A two-dimensional crystal of CrSe8Ta3 was studied in hybrid DFT (HSE06), where its calculated Eg equals 0.0 eV.
Within hybrid DFT (HSE06), InN4Sc3 (#12) is found to have a calculated Eg of 2.1 eV.